Computed values

LaF3(0001), ligand transfer F* + BBr3 → Br* + BFBr2, which hands Br to a top La atom (originally bonded to 9 F), periodic surface cell, 1.33 nm² in area | r²SCAN+rVV10 | bromine-lanthanum distance in the transition-state geometry, for the bond that forms: 3.11 angstrom | boron-fluorine distance in the transition-state geometry, for the bond that forms: 1.34 angstrom | boron-bromine distance in the transition-state geometry, for the bond that breaks: 2.32 angstrom | r‡(F-La), shorter of two cleaved bonds: 3.51 angstrom | F–La distance at the saddle point, longer of two bonds broken by the reaction: 4.01 angstrom | lower-bound estimate of the imaginary harmonic frequency at the transition state: 44 cm-1